| Compound | Space group | Case | Method | Remark | Result |
|---|---|---|---|---|---|
| YNiSi | P4/nmm, no. 129 | - | DFT (PBEsol) | - | K_0 105 GPa |
| Ru6ZnGaSn4 | P6/mmm, no. 191 | - | MACE-MPA-0 (machine-learned potential) | - | K_0 133 GPa |
| A15 Nb3Ge | Pm-3n | +0.75% uniaxial strain along [110] | DFT (PBEsol) | - | D(E) averaged from about 0.2 eV below to about 0.2 eV above E_F 1.346 states/eV per atom; uniaxial stress (tension positive) 1.008 GPa |
| K2MgGeSe2S2 | C2 | - | DFT (PBEsol) | doubtful | directionally averaged hole effective mass (harmonic mean) 1.278 mₑ |